Simulation summary

compound  case  method  remark  stable charge state q for all Fermi levels in the gap of the MoS2 monolayer [e]
interstitial H defect in the near-interface region of an amorphous Al2O3/monolayer MoS2 stack  0.4 Å into the amorphous Al2O3 from interface 1, bonded to 1 O at charge +1, bonded to 1 S at charge -1  TASK  one site in one model; shallow levels aren't counted  1
V_O near the a-SiO2/1L-MoS2 interface  4.0 Å into the amorphous SiO2 from interface 2, at a site bonded to 2 Si  HSE06+D3(BJ)  one site in one model; shallow levels aren't counted  0.00